Computed values

Si diffusion along the coincidence interface of Al(111) with Ti-terminated TiN(111), matched at 13:12 surface cells, rotated by 16.1°, TiN strained by -1.7% and -1.7% by GGA-PBEsol (remark: the same calculation in r2SCAN missed its lab check; an idealized interface) → energy of the substitutional Si above the most stable state of Si there 0.00 eV, energy of the pair of substitutional Si and a vacancy on Al sites above the most stable state of Si there 0.63 eV, energy of the Si interstitial or interstitialcy above the most stable state of Si there 1.23 eV